Simulation summary

- VW4Ge2Si [I4/mcm, no. 140], (100) facet: DFT (r2SCAN) γ_surf 2.1 J/m^2